Calculated properties

CuInPd2 in #156 was studied in BLYP, where its calculated Eg equals 0.00 eV.

niobium pentoxide in #8 was studied in WC, where its calculated Eg equals 2.44 eV. When Nb2O5 (phase not stated) is measured, the band gap is 3.41 eV.

Within r²SCAN, CSi4 in #8 is found to have an average volume per atom of 15.9 Å^3/atom.

Within PET-OMAD-S+D3(BJ) (machine-learned potential), AlGaSb2 in #115 is found to have an average volume per atom of 27.9 Å^3/atom.

Within GGA-PBEsol, Na2NbO6Ta in #123 is found to have a calculated Eg of 1.66 eV.

Within PBE+U, NaFeSn3O8 in Cm is found to have an a-axis lattice constant of 14.87 Å, a unit-cell parameter b of 3.198 Å, a c lattice constant of 10.32 Å and a cell angle beta (conventional cell) of 132.8 °.

Al2LaO6Y in #121 (biaxially strained by -2.4% in the (001) plane) was studied in GGA-PBEsol, where its energy relative to the unstrained structure equals 14.46 meV per atom and its average in-plane stress (tensile positive) equals -9.518 GPa.

C14 ScFe2 in P63/mmc (spins ferromagnetic) was studied in WC, where its DOS within ~0.4 eV of EF equals 0.973 states/eV per atom, its spin polarization near the Fermi level equals 1.97 % and its maximum local spin moment equals 1.428 μB.

fluorite-type CoSi2 in Fm-3m (+2.4% biaxial strain in the (001) plane, other dimensions held) was studied in GFN1-xTB (tight binding), where its energy relative to the unstrained structure equals 16.86 meV per atom and its average in-plane stress (tensile positive) equals 7.547 GPa.

Within GGA-PBE, AlGaS3 in #12 is found to have a heat of formation of -0.82 eV/atom.

Within PET-OMat-S (machine-learned potential), MoO6Re in #123 is found to have a bulk elastic modulus of 213 GPa.

As2LaRh2 in #129 (biaxially strained by -0.75% in the (001) plane) was studied in r²SCAN, where its average volume per atom equals 18.5 Å^3/atom.

Within r²SCAN, Hf3N8Zr5 in #187 (uniaxial strain ε = -1.5% along [0001]) is found to have an a-axis lattice constant of 3.175 Å, a c lattice constant of 21.52 Å, a density of 9.754 g/cc, an average nearest-neighbour interatomic distance of 2.267 Å, a minimum distance from Hf to its nearest neighbors of 2.256 Å and a maximum first-shell bond length around hafnium of 2.258 Å.

B2 PtTi (external pressure of 9 GPa) was studied in GGA-PBE (remark: without LO-TO splitting), where its highest-frequency Γ mode without LO–TO splitting equals 164 cm⁻¹.

Si4Ti2VZr in #47 (constrained to the Ti2TaVSi4 lattice) was studied in r²SCAN, where its DOS within ~0.2 eV of EF equals 0.477 states/eV per atom.

body-centered cubic tantalum was studied in RPBE, where its DOS within ~0.2 eV of EF equals 1.369 states/eV per atom and its average Fermi velocity equals 5.741 10⁵ m/s.

As2BePb in #160 was studied in PBEsol+D3(BJ) (remark: doubtful: it includes the strain energy of another functional's geometry), where its heat of formation equals 0.15 eV/atom.

Within EDIP (force field), Si in Ia-3 (-2% biaxial strain in the (001) plane) is found to have a min. optical phonon freq. at Γ (imag. as negative) of 58.60 cm⁻¹.

Cd2CuGeO4 in #8 (constrained to the Mg2CuGeO4 lattice) was studied in GGA-PBEsol (remark: doubtful: a control may not isolate what it is meant to, or may not be quite as described), where its DOS within ~0.2 eV of EF equals 0.102 states/eV per atom.

Within GGA-PBE, In3Ni in #123 is found to have a heat of formation of 0.00 eV/atom.

TiW3 in #12 was studied in PET-OMat-S (machine-learned potential), where its average volume per atom equals 16.1 Å^3/atom.

Na7O6V in #146 was studied in PBE+U, where its a-axis lattice constant equals 6.437 Å and its c lattice constant equals 15.13 Å.

MoCoNi2 in F-43m was studied in EAM (force field) (remark: without LO-TO splitting), where its highest-frequency Γ mode without LO–TO splitting equals 253 cm⁻¹.

Within PET-MAD-S 1.6 (machine-learned potential), TlAuAs2 in P4/mmm is found to have an average volume per atom of 23.2 Å^3/atom.

Within DFT-LDA, As4InSc2Y in #139 is found to have a DOS within ~0.2 eV of EF of 0.202 states/eV per atom.

Al2B3N4P in Cm was studied in DFT-LDA (remark: doubtful: the gap is so narrow that the bands may be inverted), where its mh* (harmonic average over directions) equals 0.438 m_0.

Within r²SCAN+rVV10, GaGe2SbTe5 in #156 is found to have a density of 6.372 g/cc, an average nearest-neighbour interatomic distance of 2.903 Å, an a-axis lattice constant of 4.165 Å, a c lattice constant of 16.91 Å and a mean bond length between the Ga site and its 6 nearest neighbours of 2.909 Å.

Ga6KNa3 in #107 (biaxially strained by -3% in the (001) plane) was studied in PET-MAD-S 1.6 (machine-learned potential), where its average volume per atom equals 23.2 Å^3/atom.

HfO8Zr3 in #1 (uniaxial strain ε = -1.5% along [001]) was studied in GGA-PBE, where its energy relative to the unstrained structure equals 1.799 meV per atom and its σ_uniaxial (tensile > 0) equals -2.836 GPa.

hcp strontium was studied in GGA-PBEsol, where its density equals 2.785 g/cc, its average nearest-neighbour interatomic distance equals 4.175 Å, its a-axis lattice constant equals 4.175 Å, its c lattice constant equals 6.923 Å and its minimum Sr–neighbor distance d_min equals 4.175 Å. When it is measured, the density is 2.55 g/cm³ (hcp, 521 K, X-ray) and a = 4.32, c = 7.06 Å (β (hcp), high-temperature phase).

WMoTe4 in Pm was studied in r²SCAN+rVV10, where its DOS within ~0.4 eV of EF equals 0.292 states/eV per atom.

NbO4P in #65 was studied in GGA-PBEsol, where its a-axis lattice constant equals 6.507 Å, its unit-cell parameter b equals 6.535 Å, its c lattice constant equals 2.662 Å, its density equals 5.513 g/cc and its average nearest-neighbour interatomic distance equals 1.763 Å.